* low-density amorphous InGaZnO4 (5.24 g/cm³), O atom (bonded to 3 In and 1 Zn; 3.84 Å from the defect) at interstitial H (charge -1; as H on metal; nearest metals In at 1.8 Å, In at 2.9 Å, Zn at 3.3 Å, In at 3.4 Å and Zn at 3.5 Å): r²SCAN (remark: such values missed their lab check; a learned potential made the glass; usually not the lowest form at this charge) ¹⁷O quadrupole coupling constant (C_Q) -2.76 MHz, electric field gradient asymmetry parameter 0.61